Pd5Ag2As in I4/mmm (-1.5% biaxial strain in the (110) plane) was studied in MACE-MPA-0 (machine-learned potential) (remark: doubtful: it relaxed to a cell whose proportions differ from the given one's by over 8%), where its E(ε) − E(0) equals 2.576 meV/atom and its ⟨σ_∥⟩ (tension positive) equals -1.615 GPa.
Within PET-OMat-S (machine-learned potential), LaYScGaC in Pmmm (+0.8% biaxial strain in the (001) plane) is found to have an E(ε) − E(0) of 1.388 meV/atom and a ⟨σ_∥⟩ (tension positive) of 1.205 GPa.
SrBiFeNbO6 in R3 (-0.75% biaxial strain in the (0001) plane) was studied in SevenNet-l3i5 (machine-learned potential), where its E(ε) − E(0) equals 1.005 meV/atom and its ⟨σ_∥⟩ (tension positive) equals -1.560 GPa.
Within r²SCAN, TaP in I41md (+2% uniaxial strain along [001]) is found to have an E(ε) − E(0) of 4.407 meV/atom and a uniaxial stress (+ tensile, − compressive) of 4.535 GPa.
scheelite-type LuVO4 (+2.4% uniaxial strain along [100]) was studied in PET-OMat-S (machine-learned potential), where its E(ε) − E(0) equals 3.353 meV/atom and its uniaxial stress (+ tensile, − compressive) equals 3.888 GPa.
Mg4GaSn5 in P4/mmm (+3% uniaxial strain along [110], other dimensions held) was studied in PET-OMAD-S (machine-learned potential), where its E(ε) − E(0) equals 3.602 meV/atom and its uniaxial stress (+ tensile, − compressive) equals 1.616 GPa.
Within GGA-PBEsol, MnPt7 in I4/mmm (+1.5% uniaxial strain along [001]) (remark: doubtful: the k-mesh, or the interpolation on it, may be too coarse) is found to have an E(ε) − E(0) of 1.962 meV/atom and a uniaxial stress (+ tensile, − compressive) of 2.880 GPa.
Within SG4, YGaSnSi in P4/mmm (+1% biaxial strain in the (110) plane) is found to have an E(ε) − E(0) of 1.606 meV/atom and a ⟨σ_∥⟩ (tension positive) of 1.418 GPa.
Within r²SCAN, wolframite-type ZnWO4 (+2% biaxial strain in the (010) plane) is found to have an E(ε) − E(0) of 7.068 meV/atom and a ⟨σ_∥⟩ (tension positive) of 5.129 GPa.
güggenite (MgCu2O3) (+1% uniaxial strain along [100]) was studied in PET-OMAD-S (machine-learned potential), where its E(ε) − E(0) equals 0.725 meV/atom and its uniaxial stress (+ tensile, − compressive) equals 2.349 GPa.
Hf3SSe3Te2 in Cm (+1.6% biaxial strain in the (100) plane, other dimensions held) was studied in r²SCAN+D3(BJ), where its E(ε) − E(0) equals 3.684 meV/atom and its ⟨σ_∥⟩ (tension positive) equals 1.423 GPa.
WNb2Ge2Si4 in C2/m (+2% uniaxial strain along [001]) was studied in MACE-MPA-0 (machine-learned potential), where its E(ε) − E(0) equals 6.977 meV/atom and its uniaxial stress (+ tensile, − compressive) equals 7.570 GPa.
Within GGA-PBEsol, M'-YTaO4 in P2/c (+3.6% shear strain between [100] and [010]) is found to have an E(ε) − E(0) of 3.563 meV/atom and a shearing stress of 2.616 GPa.
Within MS-B86bl, Ca3SiO in Imma (-2% uniaxial strain along [100]) is found to have an E(ε) − E(0) of 3.431 meV/atom and a uniaxial stress (+ tensile, − compressive) of -2.513 GPa.
Within PET-OMAD-S (machine-learned potential), Ni2B in I4/mcm (+0.5% uniaxial strain along [001]) is found to have an E(ε) − E(0) of 0.174 meV/atom and a uniaxial stress (+ tensile, − compressive) of 1.326 GPa.
Within MACE-MPA-0 (machine-learned potential), CuPTe3 in P42/mnm (-2.25% biaxial strain in the (001) plane, other dimensions held) is found to have an E(ε) − E(0) of 2.134 meV/atom and a ⟨σ_∥⟩ (tension positive) of -0.652 GPa.
Within PET-OMAD-S (machine-learned potential), Rb4O8ICl3 in Imm2 (-1% uniaxial strain along [010]) is found to have an E(ε) − E(0) of 0.174 meV/atom and a uniaxial stress (+ tensile, − compressive) of -0.261 GPa.
NbV4Rh in F-43m (+1.5% uniaxial strain along [001]) was studied in PET-MAD-S 1.6 (machine-learned potential), where its E(ε) − E(0) equals 0.935 meV/atom and its uniaxial stress (+ tensile, − compressive) equals 1.490 GPa.
Within PET-OMat-S (machine-learned potential), TiNb2Mn3 in P4/mmm (+3.6% uniaxial strain along [001], other dimensions held) is found to have an E(ε) − E(0) of 18.46 meV/atom and a uniaxial stress (+ tensile, − compressive) of 11.26 GPa.
Within SOGGA, ordered CdS0.5Se0.5 in R-3m (+4.5% shear strain between [1-100] and [11-20]) is found to have an E(ε) − E(0) of 4.115 meV/atom and a shearing stress of 1.476 GPa.
Within EAM (force field), MoAu4 in C2/m (-1% biaxial strain in the (010) plane) is found to have an E(ε) − E(0) of 0.944 meV/atom and a ⟨σ_∥⟩ (tension positive) of -0.890 GPa.
CaIrSn2 in Cmcm (+1.5% shear strain between [010] and [001]) was studied in PET-OMat-S (machine-learned potential), where its E(ε) − E(0) equals 0.507 meV/atom and its shearing stress equals 0.467 GPa.
L12 TiPd3 in Pm-3m (-1.2% biaxial strain in the (111) plane) was studied in optB88-vdW, where its E(ε) − E(0) equals 5.068 meV/atom and its ⟨σ_∥⟩ (tension positive) equals -4.720 GPa.
Within r²SCAN, Li2Au2SeS in C2/m (+0.5% biaxial strain in the (010) plane) is found to have an E(ε) − E(0) of 0.194 meV/atom and a ⟨σ_∥⟩ (tension positive) of 0.231 GPa.
Within GGA-PBEsol, ordered SnS0.2Te0.8 in Imm2 (+1.5% biaxial strain in the (100) plane) is found to have an E(ε) − E(0) of 3.447 meV/atom and a ⟨σ_∥⟩ (tension positive) of 1.199 GPa.
AgCu3Zn4 in P4/mmm (-0.75% uniaxial strain along [001]) was studied in GGA-PBEsol (remark: doubtful: the k-mesh, or the interpolation on it, may be too coarse), where its E(ε) − E(0) equals 0.092 meV/atom and its uniaxial stress (+ tensile, − compressive) equals -0.410 GPa.
In2Al3N3P2 in R3m (-3% uniaxial strain along [0001]) was studied in PET-OMAD-S (machine-learned potential), where its E(ε) − E(0) equals 9.408 meV/atom and its uniaxial stress (+ tensile, − compressive) equals -6.489 GPa.
HgGaBr4 in P-1 (+3% biaxial strain in the (001) plane) was studied in PET-OMAD-S+D3(BJ) (machine-learned potential), where its E(ε) − E(0) equals 3.829 meV/atom and its ⟨σ_∥⟩ (tension positive) equals 0.637 GPa.
Ti2P2O9 in P21/c (-1.6% uniaxial strain along [010]) was studied in r²SCAN, where its E(ε) − E(0) equals 0.849 meV/atom and its uniaxial stress (+ tensile, − compressive) equals -1.082 GPa.
Within EAM (force field), Ti3Cu4 in I4/mmm (-0.8% uniaxial strain along [001]) is found to have an E(ε) − E(0) of 0.053 meV/atom and a uniaxial stress (+ tensile, − compressive) of -0.326 GPa.
ScAuAl in P-62c (-0.8% biaxial strain in the (10-10) plane) was studied in HSE (remark: doubtful: the k-mesh, or the interpolation on it, may be too coarse), where its E(ε) − E(0) equals 1.439 meV/atom.
Within GGA-PBEsol, γ-PbGe4O9 (+3.6% uniaxial strain along [100], other dimensions held) is found to have an E(ε) − E(0) of 7.863 meV/atom and a uniaxial stress (+ tensile, − compressive) of 5.452 GPa.